Computed values

Hg8Cd3WTe12 [#1]; r²SCAN+rVV10; formation enthalpy -0.11 eV/atom